First-principles data

- AlGa₃P₄ (P4̄3m), Ni substituting for Ga, 1 in 12: DFT (LDA) (remark: doubtful: the moment doesn't fit the electron count, so bands are partly filled on this k-mesh) computed widest gap near the Fermi level 0.853 eV, computed gap between filled and empty levels 0.000 eV
- BaSrF2Cl2 (Imma): PBE+SOC computed band gap 5.89 eV
- Si(001) slab, 14.9 Å film, hydrogen-capped: DFT (LDA) electron affinity 4.15 eV
- SiGe (Ama2): DFT (r2SCAN) lattice constant a 3.925 Å, lattice constant b 11.09 Å, lattice constant c 7.846 Å, density 3.918 g/cm³, mean distance to the nearest neighbour 2.379 Å, shortest distance between two atoms other than H 2.365 Å
- ScGaN₂ (R3̄m), O substituting for N, 1 in 14: DFT-PBE computed widest gap near the Fermi level 1.639 eV, computed gap between filled and empty levels 0.000 eV
- Ga₂NbSbO₈ (Cm), neutral vacant O site (site 8 of 8), 36-atom cell, from the pure elements: DFT (LDA) (remark: doubtful: it includes the strain energy of another functional's geometry) formation energy 5.70 eV
- TiVRuC (P-3m1): DFT-PBEsol density of states within about 0.4 eV of the Fermi level 0.693 states/eV per atom
- MgAg₃(100) slab (I4/mmm), 8.1 Å film: DFT (r2SCAN) work function 4.00 eV
- alpha-PbO (P4/nmm), sheet, 3 layers: rev-vdW-DF2 computed band gap 1.71 eV; vs expt.: bulk PbO (litharge (α, tetragonal), P4/nmm): band gap 1.9 eV
- GaAl₃Sb₄(112̄0) slab (R3m), 11.0 Å film: DFT (LDA) electron affinity 4.24 eV
- CdAlGaS₄ (I4̄): PW91 electron effective mass 0.24 electron masses
- HgZnSSe (P3m1): Stillinger-Weber (force field) volume 23.8 Å³ per atom
- Mg3ZnTeSe3 (Imma): PET-OMAD-S (machine-learned potential) (remark: doubtful: the cell and its end members may not have kept one structure) energy of mixing from Mg3ZnTe4 and Mg3ZnSe4 in the Cmmm structure 26.00 meV/atom
- TiCrC₂(101̄0) slab (R3̄m), 5.1 Å film: DFT-PBE (remark: doubtful) mean distance to the nearest neighbour 1.905 Å, distance between the film's outermost nuclei 4.522 Å, shortest distance between two atoms 1.780 Å
- Sc₄CN₃ (Pm3̄m): DFT-PBEsol volume 11.5 Å³ per atom
- ScGe(010) slab (Cmcm), 15.2 Å film: PET-OMAD-S (machine-learned potential) surface energy 1.06 J/m²
- Mg₃SeTe₂ (Imm2), Al substituting for Mg (next to 1 Se and 3 Te), 1 in 15: DFT-PBEsol (remark: doubtful) substitution energy 2.07 eV
- Ni₂Cu₅(100) slab (C2/m), 4.1 Å film: DFT (r2SCAN) work function 4.48 eV
- CuPt-ordered InAlP₂, neutral interstitial H, 28-atom cell, from the pure elements: DFT-PBEsol formation energy 1.69 eV
- In₅NP₃As (Imm2): r²SCAN+D3(BJ) volume 23.5 Å³ per atom
- HfZrC₂ (R3̄m), neutral vacant Zr site, 28-atom cell, from the pure elements: DFT (r2SCAN) formation energy 9.60 eV
- Sb₃Al₂GaP₂As₄ (Cm): DFT-PBEsol formation energy -0.10 eV per atom
- Sc₂In₂GaN₅ (Cm), C substituting for N (site 4 of 5), 1 in 15: r²SCAN+D3(BJ) substitution energy 3.43 eV
- Al₃FeCo₂Ni₂ (I4mm), neutral Co on the Al site (site 1 of 3), 32-atom cell: DFT-PBEsol mean outward shift of the defect site's first shell of neighbours -0.014 Å, largest shift of a host atom 0.082 Å